First-principles data

formula & symmetry & case & theory & remark & result \\
\hline
ZnCd4Se5 & R3m & - & r2SCAN meta-GGA & without LO-TO splitting & highest optical phonon frequency at Γ 223 cm-1 \\
YScIn$_2$N$_4$ & I$\bar{4}$m2 & - & DFT (PBEsol) & - & electron effective mass m* 0.19 m₀ \\
Mg$_3$BiClI$_2$ & Pm & - & r2SCAN meta-GGA & - & crystal density 3.638 g/cc; average nearest-neighbor distance 2.678 angstrom; unit-cell parameter a 7.318 angstrom; cell length b 4.631 angstrom; cell parameter along the c axis 7.694 angstrom; lattice parameter β (conventional cell) 90.28 deg \\
AgAu & P4/nmm & same cell size and shape as AgIn & LAK & - & calculated bandgap energy 0.00 eV \\
15R-SiC & R3m & ε_[11$\bar{2}$0] = -0.8%, uniaxial & Tersoff (force field) & - & minimum optical phonon frequency ω$_{min}$ at the Γ point (imaginary modes negative) 177.8 cm-1 \\
InAlO$_3$ & R32 & - & HISS & - & calculated minimum vertical band gap 5.664 eV \\
V$_2$CdCl$_6$ & C2/m & - & rVV10 & not the ground state; doubtful & reciprocal of the direction-averaged inverse hole effective mass 5.309 m₀ \\
Ru$_2$SiGe$_3$ & P3m1 & - & DFT (PBEsol) & - & minimum optical phonon frequency ω$_{min}$ at the Γ point (imaginary modes negative) 32.68 cm-1 \\
A15 Ta3Au & Pm-3n & - & r2SCAN meta-GGA & without LO-TO splitting & highest optical phonon frequency at Γ 228 cm-1 \\
Ti$_2$Bi$_5$S$_{12}$ & C2/m & - & DFT (PBEsol) & - & compression modulus 54 GPa \\
YScCu$_2$Ga$_2$ & P$\bar{3}$m1 & external pressure of 3 GPa & HSE06 hybrid DFT & - & minimum optical phonon frequency ω$_{min}$ at the Γ point (imaginary modes negative) 91.79 cm-1 \\
BeCdO$_2$ & I$\bar{4}$2d & external pressure of 6 GPa & TPSSh & - & calculated minimum vertical band gap 2.487 eV \\
MgCdO$_2$ & R$\bar{3}$m & - & HSE06 hybrid DFT & - & calculated bandgap energy 2.90 eV \\
MgAgAsO$_4$ & Cmcm & - & HSE06 hybrid DFT & - & calculated bandgap energy 2.93 eV \\
ZrSnPtS$_6$ & P3m1 & - & optB88-vdW & - & volume per atom 21.6 Å³ per atom \\
CsNa$_4$H$_5$ & C2/m & - & PET-MAD-S 1.6 (machine-learned potential) & - & ΔE$_f$ -0.20 eV/atom \\